Computed values

isolated neutral Ca–Hf atom pair, lowest-energy electronic solution found, vs. two non-interacting atoms
functional: scalar-relativistic CCSD(T)
remark: not checked against measurements; lacks spin-orbit coupling, which matters here
pair potential V(r) at r = 2.8 Å: 0.215 eV

single oxygen vacancy with an added NH unit near the amorphous SiO2/amorphous InGaZnO4 heterointerface, in the amorphous InGaZnO4, 3.3 Å away from interface 1
functional: HSE06
remark: one site in one model
total spin moment in charge state +1: 1 μ_B
Hirshfeld spin moment of the N atom carrying the most spin, charge state +1: 0.68 μ_B

In-Ga-Zn oxide (amorphous, 3:1:2 metal atomic ratio), O atom (bonded to 1 In and 3 Zn; 3.94 Å from the defect) at an O vacancy (charge +2; the missing O was bonded to 1 In, 1 Ga and 2 Zn; nearest metals Zn at 2.3 Å, In at 2.7 Å, Zn at 2.7 Å, Ga at 2.9 Å and Ga at 3.3 Å)
functional: HSE06 on r2SCAN geometries
remark: such values missed their lab check; a learned potential made the glass
¹⁷O quadrupole coupling constant (C_Q): 2.19 MHz

the reaction CCO* → CO* + C* on Ru(10-15)
functional: optB88-vdW//rev-vdW-DF2
remark: the same calculation in rev-vdW-DF2 missed its lab check
energy barrier for the surface reaction from the adsorbed initial state: 0.54 eV

the product complex of the gas-phase silylation Mo(N(CH3)2)4 + SiH4 → Mo(N(CH3)2)3(SiH3) + HN(CH3)2, singlet
functional: ωB97X-D3(BJ)
d(H–N) for the bond formed by the reaction: 1.01 angstrom
Mayer bond order of the new H–N bond made by the reaction: 0.93

a free-standing (100) film of 8 cation layers cut from tetragonal (P42/nmc) Hf0.5Zr0.5O2, indexed on a 3.6 × 3.6 × 5.2 Å cell, Hf and Zr in alternate planes, bare
functional: one-shot HSE06 on r2SCAN+rVV10 orbitals and geometries
remark: not checked against measurements; the film left that phase as it relaxed, and what it became depends on the search; the k-mesh can miss a band edge
ionisation energy (mean of both faces): 6.73 eV
average electron affinity (EA) of the top and bottom surfaces: 1.50 eV
calculated energy gap (counting any surface states): 5.23 eV

amorphous HfO2 with 6.7 OH per nm², reaction AlMe2(OiPr) → AlMe(OiPr)* + Me* (AlMe2(OiPr) = isopropoxodimethylaluminium), 1.19 nm² cell
functional: rev-vdW-DF2//r2SCAN+rVV10
remark: r2SCAN+rVV10 missed its lab check on barriers; one patch of a glass that a learned potential made
energy of the transition state with respect to the separated reactants: -1.45 eV

Si27C18O45H54 model of organosilicate glass (SiCOH) with a methyl-to-silicon ratio of 2:3, reaction Si-O + H2S → Si-SH + H-O of one molecule with one Si-O bond, at the bond with the lowest TS energy found
functional: PBE0-D3(BJ) on r2SCAN+rVV10 geometries
remark: barely checked against measurements; the glass is a bond-switching model; probably about 0.2 eV too low, to judge by coupled cluster on molecules
reaction barrier measured from the molecule's most stable state beside the bond: 1.78 eV

silicon (Si) (Fd-3m), magnesium interstitial at the extrinsic Frank partial, Burgers vector 1/3⟨111⟩, line along ⟨110⟩, fault plane (111), core structure: 5/7 ring, with every atom fourfold, one defect per 15.4 Å of line
functional: dielectric-dependent r2SCAN hybrid on r2SCAN geometries
remark: the same calculation in r2SCAN missed its lab check
defect–dislocation binding energy at midgap E_F, q = 0 at the core and q = +2 in the bulk, positive for attraction: 0.82 eV

Ir (Fm-3m), Ag on Ir's site
functional: LAK + defect scattering theory
dρ_0/dc (c → 0): 3.57 μΩ cm per at.%

hydroxylated α-cristobalite SiO2(101) (single silanols, 4.9 OH/nm²), surface Si atom (bonded to 3 O, and to C of the adsorbate; 1.6 Å below the adsorbate-free surface's top heavy atom) beside reacted C2H2 (turned into C2H3O (with OH from the slab, on Si)), θ = 0.61 nm⁻²
functional: r2SCAN+rVV10
remark: other products may be lower
length of the shortest silicon–oxygen bond: 1.62 angstrom
maximum bond distance r_max(Si–O): 1.63 angstrom
r(Si_surf–C_ads): 1.83 angstrom

indium (In) (I4/mmm)
functional: r2SCAN
remark: not checked against measurements
closed hole pocket share of the Fermi surface area: 88 %
contribution of closed electron sheets to the total Fermi surface area: 12 %